At the HSE06 on r2SCAN geometries level, Ga-doped Si3Ge (P-4m2, 1.5×10²¹ cm⁻³, 4.17% of Si sites substituted) (ordered alloy, periodic array of neutral dopants, site beside 2 Si and 2 Ge, at the undoped r2SCAN lattice, site symmetry mm2, no spin-orbit coupling) (remark: this method missed its lab check; another form is close in energy, and other methods may prefer it) shows a calculated change in the band gap on doping (between the host-like band edges) of -0.121 eV.
According to r2SCAN + harmonic transition-state theory, a regular O atom near the interface of amorphous HfO2 on amorphous InGaZnO4 (0.1 Å into the amorphous InGaZnO4 from interface 2, total charge +1, reaction: O-H → H on another O, sought towards the channel's middle) (remark: one path at one site in one model; only H's modes are counted; no tunnelling; not checked against measurements) has a kinetic isotope effect on the forward rate, hydrogen over deuterium (at 125 °C) of 1.3, a kinetic isotope effect on the forward rate, hydrogen over deuterium (at 400 °C) of 1.3, a kinetic isotope effect on the reverse rate, hydrogen over deuterium (at 125 °C) of 1.5 and a kinetic isotope effect on the reverse rate, hydrogen over deuterium (at 400 °C) of 1.5.
At the r2SCAN-D4//ωB97X-D3(BJ) level, gas-phase dissociative attachment (e + Ru(CO)4(N2) → CO + Ru(CO)3(N2)⁻) (remark: not checked against measurements) shows a thermochemical threshold energy at 0 K of -0.54 eV.
At the PBE0-D3(BJ)//ωB97X-D3(BJ) level, the dipolar dissociation (DD) channel e⁻ + GeClI2 → I⁻ + [GeClI]⁺ + e⁻ (gas phase) (remark: not checked against measurements) shows a thermochemical threshold energy at 0 K of 7.47 eV.
According to r²SCAN, an O atom (bonded to 3 Ga; 3.90 Å from the defect) at an O vacancy (charge +2; the missing O was bonded to 4 Ga; nearest metals Ga at 1.9 Å, Ga at 2.1 Å, Ga at 2.2 Å, Ga at 2.4 Å and Ga at 3.6 Å) in amorphous oxide of Ga and Zn in the atomic ratio 5:1 (remark: such values missed their lab check; a learned potential made the glass) has a quadrupole coupling C_Q of ¹⁷O of 5.85 MHz and a field-gradient asymmetry η of 0.76.
At the r2SCAN+rVV10//rev-vdW-DF2 level, the cyclic adsorbate cyclo[CCCH2CHCCCHCH2] on an Ir(211) slab (remark: the same calculation in rev-vdW-DF2 missed its lab check) shows a formation energy (against CH4(g) and H2(g)) of 8.03 eV.
According to PBEsol ΔSCF on HSE06 geometries, an N atom (bonded to 1 H at 1.03 Å and 3 Si at 1.81 to 2.06 Å; 4.8 Å from the defect's centre; 3.2 Å into the amorphous Si3N4 from the interface) at an N vacancy (charge +1; 5.8 Å into the amorphous Si3N4 from the interface) in a stack of SiO2 on Si3N4 (remark: atoms' shifts narrowly missed their lab check; one small model of the interface; atoms move off their sites) has a core-level N 1s binding-energy shift (relative to the mean line inside the amorphous Si3N4 without the defect) of 2.30 eV, an initial-state part of the N 1s shift (relative to the mean line inside the amorphous Si3N4 without the defect) of 2.45 eV and a final-state (screening) part of the N 1s shift (relative to the mean line inside the amorphous Si3N4 without the defect) of -0.15 eV.
According to optB88-vdW//rev-vdW-DF2, the HCOOH* + I* → HCOO* + HI* step on the (111) surface of Mo (remark: the same calculation in rev-vdW-DF2 missed its lab check) has an activation barrier from the separately adsorbed reactants of 1.46 eV.
According to r2SCAN+rVV10, P21/c HfO2 with 6.25% of the cations replaced by Gd and 6.25% by Ta (relaxed lattice parameters and positions (zero stress), one Hf28Gd2Ta2O64 SQS, no configurational averaging) has a monoclinic angle of 99.1 degrees and a volume per cation site of 34.52 Å³.
According to r2SCAN with half a core hole, an O atom (of a hydroxyl; neighbours Ga at 1.86 Å (which has 5 O), Ga at 1.95 Å (5 O); H at 0.970 Å; 0.97 Å from the defect) at interstitial H (charge +1; as a hydroxyl; nearest metals Ga at 2.3 Å, Ga at 2.3 Å, Ga at 2.8 Å, Ga at 2.8 Å and Ga at 3.2 Å) in amorphous Ga2O3 (broadening = 1 eV, energy calibrated to expt. ZnO peak) (remark: not checked against measurements; a learned potential made the glass) has a peak cross-section of the O K-edge absorption (1st of 2 peaks) of 1.13 Mb and a peak cross-section of the O K-edge absorption (2nd of 2 peaks) of 1.39 Mb.
At the ωB97X-D3(BJ) level, gaseous SiCl2(SMe) (name: dichloro(methanethiolato)silicon) shows a highest Hirshfeld spin population on one Cl atom of 0.11 and a Hirshfeld spin population on the methanethiolato ligand of 0.17.
According to r2SCAN with HSE06 band edges, an Y_Zr center in baddeleyite (ZrO2) (μi = μi(pure element) for every species) (remark: not checked against measurements) has a formation energy with Fermi level in mid gap of 0.85 eV and a most stable charge with Fermi level in mid gap of -1 e.
At the r2SCAN molecular dynamics level, the recoil ejection of Br from the surface of initially clean asymmetric-dimer Si(100)-p(2×2) with Br added to a coverage of 6.8 × 10¹⁴ atoms/cm² (outward normal impulse on an outermost bromine atom bound to 1 surface silicon atom, 1.18 nm² simulation cell at 0 K) (remark: this method missed its lab check on differences between elements' cohesive energies; from the kinematics of one elastic head-on hit from behind, so not a sputtering threshold) shows a minimum He ion energy to give the threshold recoil of 26.2 eV, a minimum Ne ion energy to give the threshold recoil of 7.40 eV, a minimum Ar ion energy to give the threshold recoil of 5.36 eV, a minimum Kr ion energy to give the threshold recoil of 4.77 eV, a minimum Xe ion energy to give the threshold recoil of 5.07 eV and a minimum electron energy to give the threshold recoil of 151 keV.
According to HSE06, a Nb_Ga center in InGaZnO4 (P2/m) (cation-ordered cell, minimum-energy defect configuration for every charge state) (remark: not checked against measurements) has a relaxation volume (charge +2, Fermi level at the valence band top) of 12.4 Å³, a relaxation volume (charge +2, Fermi level at the conduction band bottom) of 19.8 Å³, a slope of the formation energy with tensile biaxial strain in the (001) plane (charge +2, Fermi level at the valence band top) of 102 meV/% and a slope of the formation energy with tensile strain under uniaxial stress along [100] (charge +2, Fermi level at the valence band top) of 17 meV/%.
At the transition-state theory on optB88-vdW//r2SCAN+rVV10 level, the reaction [C2H3O2]* + Hf(OtBu)4 → OtBu* + [C2H3O2]Hf(OtBu)3* (Hf(OtBu)4 = tetrakis(tert-butoxo)hafnium) at a full inhibitor layer of acetic acid (bound by AcOH → C2H3O2* + ½ H2; 7.6 per nm²) on bare Ru(0001) (1.57 nm² cell, gas at 10 Pa) (remark: not checked against measurements; a surface atom is drawn up, over an unknown barrier; from a constrained structure, not a true saddle; its electronic state is in doubt; with estimated vibrations) shows a log10 of the rate constant of the reaction from the adsorbed state in s⁻¹ (250 °C) of -51.9.
According to rev-vdW-DF2, Ir on Mo's site in free-standing monolayer 2H-MoS2 has a most stable charge with Fermi level in mid gap of 0.00 e.
At the r2SCAN+rVV10 on rescaled r2SCAN geometries level, H bound to a monovacancy in Ta (Im-3m) (remark: not checked against measurements) shows a log10 of the vacancies per host atom needed to trap half of the H (100 °C) of -5.4, a log10 of the vacancies per host atom needed to trap half of the H (400 °C) of -3.2 and a log10 of the vacancies per host atom needed to trap half of the H (800 °C) of -2.3.
At the RPBE ΔSCF on r2SCAN+rVV10 geometries level, an N atom (bonded to 3 C and Al) of intact adsorbed AlH3(NMe3) on pristine (010) facet of Pnma NiSi (smallest lattice constant b) (θ = 0.89 nm⁻²) (remark: not checked against measurements; the thin slab distorts; the surface is metastable, as it has a lower form; at best metastable, as a reacted form is lower; the hole is probably overscreened in this small cell) shows a core-level N 1s binding-energy shift (relative to N bonded to 3 C and Al in gaseous AlH3(NMe3), after adding the adsorbate-free surface's work function) of 0.11 eV.
At the r²SCAN level, a Sb_Ge center in Ge-I (defect charge of +1) shows an on-site force constant of Sb (in any direction) of 11.2 eV/Å².
According to r²SCAN, a Li_i center in α-quartz SiO2 (P3221) (overall spin moment 1 μB when the defect charge is 0, 0 μB when it is -1) (remark: one charge is never the lowest (negative U); this method missed its lab check) has a transition level above valence band (0/-1) of 5.26 eV and a transition level below conduction band (0/-1) of 1.35 eV.
According to r²SCAN, an In atom (bonded to 5 O at 2.09 to 2.21 Å) in amorphous In-Ga-Zn oxide (In:Ga:Zn = 3:1:1) (defect-free, quenched sample 4) (remark: such values missed their lab check, which had only other elements; a learned potential made the glass) has a quadrupole coupling C_Q of ¹¹⁵In of 231 MHz and a field-gradient asymmetry η of 0.50.
According to ωB97M-V//ωB97X-D3(BJ), gaseous SnH(CO) (name: carbonylhydridotin) (remark: not checked against measurements) has an adiabatic electron affinity of 1.13 eV.
At the HISS + transition-state theory with a kT/h prefactor level, V_O near the SiO2/4H-SiC interface, polar (0001) and (000-1) faces (0.9 Å into the amorphous SiO2 from interface 1, the Si face, (0001), of 4H-SiC against SiO2, total charge 0, reaction: Si-Si + H2 → Si-H + H-Si) (remark: one path at one site in one model; may include a change elsewhere in the stack; not checked against measurements) shows a log10 of the zero-point-corrected forward rate per second (at 125 °C) of -7.0, a log10 of the zero-point-corrected forward rate per second (at 400 °C) of 1.4, a log10 of the zero-point-corrected reverse rate per second (at 125 °C) of -20.9 and a log10 of the zero-point-corrected reverse rate per second (at 400 °C) of -6.9.
At the optB88-vdW//r2SCAN+rVV10 level, the reaction Ru(dmpd)2 → C14H21Ru* + H* (by C-H scission, on the surface's metal atoms; Ru(dmpd)2 = bis(2,4-dimethylpentadienyl)ruthenium) on bare cubic TaN(100), distorted (1.54 nm² surface unit cell) (remark: r2SCAN+rVV10 missed its lab check on barriers; includes a rearrangement of the surface; its electronic state is in doubt; other bonds change too; the adsorbed molecule has a nearly broken bond; the ideal slab's distortion is peculiar to this cell) shows an activation barrier (from the adsorbed state) of 0.29 eV.
According to r2SCAN+rVV10, initially bare rutile TiO2(110), after replacing 3.5 O per nm² by 2 F each (1.15 nm² cell) (remark: sensitive to the slab's thickness) has a mean Bader charge before the modification (surface Ti bonded to 1 F of the added atoms) of 2.33 e, a mean Bader charge after the modification (surface Ti bonded to 1 F of the added atoms) of 2.39 e, a mean length of the intact back bonds to O before the modification (surface Ti bonded to 1 F of the added atoms) of 1.961 Å and a mean length of the intact back bonds to O after the modification (surface Ti bonded to 1 F of the added atoms) of 1.984 Å.
According to r²SCAN, the Σ75 (7-51)[11-2] symmetric tilt grain boundary in rock-salt ZrN (remark: not checked against measurements) has a work of separation to the crystal's plain, relaxed faces of 2.97 J/m² and a work of cleaving the perfect crystal on the boundary's planes of 5.11 J/m².
At the rev-vdW-DF2//r2SCAN+rVV10 level, the reaction N-H* + MoO2Cl2 → N-MoO2Cl* + HCl at a full inhibitor layer of 2,2,6,6-tetramethyl-3,5-heptanedione (enol) (bound by Hthd + NH2* → C11H19O2* + NH3; 1.7 per nm²) on amorphous Si3N4 with 4.3×10¹⁴ cm⁻² NH2 and 4.3×10¹⁴ cm⁻² NH (1.16 nm² surface unit cell) (remark: not checked against measurements; from a constrained structure, not a true saddle; its edge-sharing tetrahedra may be unusually reactive; one patch of a glass that a learned potential made; the slab has a lower form) shows a transition-state energy (relative to the separated reactants) of 1.38 eV and an activation barrier (from the adsorbed state) of 1.73 eV.
At the HSE06 level, a Ru_i center in wurtzite AlN (remark: a lower state may be missing; not converged with the cell's size; less sure for a partly filled d or f shell; the host's gap may be too narrow; this method missed its lab check) shows a transition level above valence band (-1/-2) of 4.93 eV and a transition level below conduction band (-1/-2) of 0.67 eV.
According to r²SCAN, vacancy-assisted silver migration in TiAlN2 (I41/amd) (ordered alloy, substitutional on the N site, paired with a N vacancy) (remark: not checked against measurements) has a solute-vacancy binding energy (positive if they attract) of 1.22 eV.
At the B2GP-PLYP-D3(BJ)//ωB97X-D3(BJ) level, gaseous Ti(NH2)2 (name: diamidotitanium) (remark: the singlet is spin-contaminated, so the true gap is probably about twice this) shows an electronic energy of the singlet relative to the triplet of 0.39 eV.
According to r2SCAN with spin–orbit coupling + Boltzmann transport with a constant relaxation time, PdSe (P42/m) (geometry optimized at the r²SCAN level) (remark: the same calculation in r2SCAN missed its lab check on Hall coefficients for a constant mean free path; its Fermi surface is small, so slight doping could change this greatly; it has a gap, or nearly one, in some functional, so may be no metal) has an ordinary weak-field Hall coefficient at 295 K (negative if electron-like) (field along a) of -584 ×10⁻¹⁰ m³/C, an ordinary weak-field Hall coefficient at 295 K (negative if electron-like) (field along c) of -622 ×10⁻¹⁰ m³/C and an ordinary weak-field Hall coefficient at 295 K (negative if electron-like) (averaged over directions) of -597 ×10⁻¹⁰ m³/C.
At the r2SCAN+rVV10 level, the 180° domain wall on (010) in polar orthorhombic (Pca21) Zr0.964Si0.036O2 (with the tetragonal pattern reversed and the polar layers in register, which is locally Pbca, one random arrangement of 168 sites) shows a lattice constant a (of a single domain) of 5.278 Å, a lattice constant b (of a single domain) of 5.059 Å and a lattice constant c (of a single domain) of 5.070 Å.